First-principles data

compound, space group, method, remark, energy of mixing from BaPb3S4 and BaPb3Se4 in the P4/mmm structure [meV/atom]
BaPb3SeS3, I4/mmm, HSE06, doubtful: the cell and its end members may not have kept one structure, 1.211